c-boron arsenide, point defect Pd_B
functional: r²SCAN
Bader charge of the Pd atom (defect charge +1): -0.23 e
Bader charge of the Pd atom (defect charge 0): -0.31 e
Bader charge of the Pd atom (defect charge -1): -0.40 e